First-principles data

| crystal | symmetry | method | remark | result |
|---|---|---|---|---|
| Ni3B(010) (Pnma)/BeO(10-10) (P63mc) interface | - | r2SCAN+rVV10 | this method failed a lab check: work of separation | work of separation 1.86 J/m² |
| R-3m RbErO2(0001) on I-42d AgAlSe2(103), fit 3 | - | r2SCAN+rVV10 with HSE06 band edges | 4f levels left out | valence offset (film less substrate) 1.34 eV; conduction offset (film less substrate) 4.11 eV |
| Gd3Os | Pnma | r2SCAN | - | density 10.06 g/cm³; energy above competing phases -7 meV/atom; states at Fermi level 0.68 per eV per atom |
| I4/mmm WSi2(001) on I4/mmm SrO2(001) | - | r2SCAN+rVV10 with HSE06 band edges | this method failed a lab check: a barrier's change between two metals on one substrate | electron barrier 3.87 eV; hole barrier 0.833 eV |